{"compound": "2H-MoS2", "system": "N_S-Nb_Mo associate, 2H structure with measured lattice constants, Cs-symmetric defect in charge state -1", "method": "DFT (r2SCAN)", "mean distance from N to 2 Mo neighbours (for the defect's N) [Å]": 2.003, "net spin moment [μB]": 1}